F5PdRb2 in P4/mmm, +1.2% (100) biaxial strain by DFT (r2SCAN) (remark: without LO-TO splitting) -> maximum zone-center phonon frequency (no LO-TO splitting) 539 1/cm
NiRh2V in P4/mmm by DFT (r2SCAN) (remark: without LO-TO splitting) -> maximum zone-center phonon frequency (no LO-TO splitting) 256 1/cm